| crystal | symmetry | case | theory | remark | result |
|---|---|---|---|---|---|
| monoclinic HfO2 | - | substitutional sulfur impurity at the oxygen site next to a substitutional zirconium impurity at the hafnium site, net charge -1, electron spin 1/2, host O site with 3 bonds to Hf averaging 2.08 Å, symmetry close to C1 | DD-PBE0 on HSE06 geometries | - | net spin on all the Hf atoms 0.23 electrons; net spin on all the O atoms 0.28 electrons; net spin on all the S atoms 0.02 electrons; net spin on all the Zr atoms 0.47 electrons |
| HfSiO4 | #141 | substitutional lanthanum impurity at the hafnium site next to a substitutional lanthanum impurity at the hafnium site, spin-1/2 defect with charge -1, near-C_2h configuration | HSE06 hybrid DFT | - | net spin on all the Hf atoms -0.01 electrons; net spin on all the La atoms 0.02 electrons; net spin on all the O atoms 1.01 electrons; net spin on all the Si atoms -0.02 electrons |
| ordered Hf0.5Zr0.5O2 | #7 | substitutional zinc impurity at the hafnium site, polar orthorhombic, layer-by-layer Hf/Zr ordering on (001), defect charge -1, total spin 1/2, defect point group ≈ C1 | HSE06 hybrid DFT | this charge is never the stable one | net spin on all the Hf atoms -0.01 electrons; net spin on all the O atoms 1.03 electrons; net spin on all the Zn atoms 0.00 electrons; net spin on all the Zr atoms -0.02 electrons |